Computed values

orthorhombic LaTaN₂O (space group Fmmm, No. 69), Fmmm symmetry prior to relaxation; DFT-HSE06; lattice constant a: 7.885 Å; lattice constant b: 7.999 Å; lattice constant c: 8.241 Å; density: 9.300 g/cm³; mean distance to the nearest neighbour: 2.139 Å; shortest distance from Ta to another atom: 2.032 Å
orthorhombic PdAg₂CuSn₂ (space group Immm, No. 71); SevenNet-l3i5 (machine-learned potential); volume: 19.3 Å³ per atom
monoclinic KC₂N₂I (space group C2/m, No. 12), +2% [010] uniaxial strain, lateral dimensions fixed; DD-RSH-CAM; computed smallest direct gap: 8.159 eV
rhombohedral In₄AlP₄As (space group R3m, No. 160), (11-20) plane strained biaxially by -2%; DFT-PBEsol; electron effective mass: 0.07 electron masses
Ba5In (space group P4/mmm), +2% uniaxial strain along [100]; v2-sregTM; computed band gap: 0.00 eV
triclinic C₁₁H₁₇NO₃ (space group P1, No. 1), -0.75% uniaxial strain parallel to [001]; HSE06+D3(BJ); computed smallest direct gap: 5.671 eV
CsKNaSb (space group P-3m1); DFT-PBEsol; density: 3.264 g/cm³; mean distance to the nearest neighbour: 3.492 Å; lattice constant a: 5.653 Å; lattice constant c: 11.64 Å; mean distance from the Sb site to its 3 nearest neighbours: 3.266 Å
Ti4CN3 (space group Cmmm), -0.8% uniaxial strain along [010]; GFN1-xTB (tight binding); volume: 9.3 Å³ per atom